formula; symmetry; case; theory; density of states within about 0.4 eV of the Fermi energy [states/eV per atom]
Ag3Au7; No. 2; -; HSE06; 0.217
HfTaNbC3; P3m1; neutral Ta vacancy (site 1 of 2), 48-atom cell; PBEsol; 0.382